1. Au$_2$Pd$_9$Pt [No. 123], In replacing Pd (site 2 of 4), substitution level 1/18: r2SCAN meta-GGA substitution energy -1.81 eV
2. ordered InP$_{0.5}$As$_{0.5}$ [No. 26]: LAK calculated band gap 1.10 eV
3. AgInSn [No. 160]: BEEF-vdW density of states within about 0.2 eV of the Fermi level 0.449 states/eV per atom, mean Fermi velocity 9.606 10⁵ m/s
4. AgAlHg$_2$S$_4$ [No. 121]: HISS calculated smallest direct gap 2.039 eV
5. As$_4$CaMg$_5$ [No. 164], (11$\bar{2}$0) facet, thickness t = 8.6 Å: r2SCAN+D4 ionization energy 4.50 eV
6. AsNbO$_4$ [No. 2], 2D form, 1-layer slab: SevenNet-0+D3(BJ) (machine-learned potential) formation energy -1.89 eV per atom
7. Rh$_2$Ta [No. 65], (010) facet, thickness t = 11.9 Å: MVS density of states within about 0.2 eV of the Fermi level 0.537 states/eV per atom
8. ordered Rb0.5K0.5HI2 [I422, no. 97]: r2SCAN meta-GGA transverse speed of sound in a polycrystal 1.246 km/s, elastic Debye temperature 124.3 K